First-principles data

AgCuPd2F8 in P-1 by DFT-r2SCAN -> log moment slope with log volume 0.09, hydrostatic bulk modulus 46.3 GPa